Calculated properties

## SrPbSn₂O₆ [#121]
RPBE results
remark: doubtful: it includes the strain energy of another functional's geometry
ΔHf: -1.6 eV/atom

## Zr₂Ni₂GeSi₃ [#6]
GGA-PBEsol results
ΔHf: -0.5 eV/atom

## Na₂CaNI [#123]
GGA-PBE results
ΔHf: -0.6 eV/atom

## TiVAl2 [P4/mmm]
GGA-PBE results
ΔHf: -0.3 eV/atom

## Zr₂MoHfSi₄ [#6]
DFT-LDA results
ΔHf: -0.8 eV/atom

## Nb₂CSn MAX phase [#194]
PET-OMAD-S (machine-learned potential) results
ΔHf: -0.5 eV/atom

## CdHg₂SeTe₂ [#156]
GGA-PBE results
ΔHf: -0.3 eV/atom

## Ag2CoInF7 [Imma]
PBE+U results
ΔHf: -2.1 eV/atom

## Nb₅P₆ [#193]
optB88-vdW results
remark: doubtful: it includes the strain energy of another functional's geometry
ΔHf: -0.7 eV/atom

## MgAlSi [#129]
SevenNet-l3i5 (machine-learned potential) results
ΔHf: 0.0 eV/atom

## InGaSb2 [P3m1]
PET-OMat-S (machine-learned potential) results
ΔHf: -0.1 eV/atom

## ordered Zr₀.₅Ti₀.₅N [#164]
SevenNet-l3i5 (machine-learned potential) results
ΔHf: -1.4 eV/atom

## SnGePb4 [P3m1]
PET-MAD-S 1.6 (machine-learned potential) results
ΔHf: 0.2 eV/atom

## 8H-SiC
r²SCAN results
ΔHf: -0.4 eV/atom
expt.: SiC (phase not stated): formation enthalpy -65.3 kJ/mol, or -0.338 eV/atom (298 K)

## SnSi₅Ge₆ [#25]
GGA-PBEsol results
ΔHf: 0.0 eV/atom

## Hg₆SSe₂Te₃ [#156]
PET-OMat-S (machine-learned potential) results
ΔHf: -0.1 eV/atom

## Mg₂Hg₃SeTe₄ [#44]
GGA-PBE results
ΔHf: -0.5 eV/atom

## InB7N8 [Imm2]
MACE-MPA-0 (machine-learned potential) results
remark: doubtful: it includes the strain energy of another functional's geometry
ΔHf: -0.5 eV/atom

## MgCd₂S₂Se [#156]
PET-OMat-S (machine-learned potential) results
ΔHf: -0.9 eV/atom

## Bi₂InSb₃Te₉, freestanding sheet
revPBE results
remark: doubtful: it includes the strain energy of another functional's geometry
ΔHf: -0.2 eV/atom

## NiCuIn [#156]
SevenNet-l3i5 (machine-learned potential) results
ΔHf: 0.0 eV/atom

## YBiH₂O₄ [#6]
MACE-MPA-0 (machine-learned potential) results
ΔHf: -2.1 eV/atom

## La₂ScInO₆ [#225]
rSCAN results
remark: doubtful: it includes the strain energy of another functional's geometry
ΔHf: -3.1 eV/atom

## Sc₂CoNiO₆ [#99]
GGA-PBE results
remark: doubtful: it includes the strain energy of another functional's geometry
ΔHf: -2.0 eV/atom